According to r²SCAN molecular dynamics, the recoil ejection of SiH from the surface of 2×1 reconstructed Si0.5Ge0.5(100) surface, each dimer atom bearing one H, with O added at a density of 1.6 per square nanometre (centre-of-mass kick of 11.69 eV on SiH along the outward normal, anchored by 2 Si-Ge and 1 Si-O bonds, Si lying 1.36 Å under the highest atom, 1.22 nm² cell, 0 K, one trajectory) has an atomic-sphere magnetic moment of the SiH group at t = 73.93 fs of 0.25 Bohr magnetons and an atomic-sphere magnetic moment of the SiH group at t = 94.84 fs of 0.28 Bohr magnetons.
At the r²SCAN molecular dynamics level, the recoil ejection of SiH from the surface of initially bare Si(100), with buckled dimers (p(2×2)), then modified (added H: 1.7 per nm²) (kick along the outward normal to the group SiH as a whole, which has 3 Si-Si bonds to the surface and whose Si lies 1.38 Å below the highest atom, 1.18 nm² cell at 0 K, one trajectory after a recoil of 9.505 eV) shows an atomic-sphere magnetic moment of the SiH group at t = 6.91 fs of 0.00 Bohr magnetons, an atomic-sphere magnetic moment of the SiH group at t = 14.36 fs of 0.00 Bohr magnetons, an atomic-sphere magnetic moment of the SiH group at t = 23.42 fs of 0.00 Bohr magnetons, an atomic-sphere magnetic moment of the SiH group at t = 32.84 fs of 0.42 Bohr magnetons, an atomic-sphere magnetic moment of the SiH group at t = 44.25 fs of 0.00 Bohr magnetons and an atomic-sphere magnetic moment of the SiH group at t = 58.58 fs of 0.00 Bohr magnetons.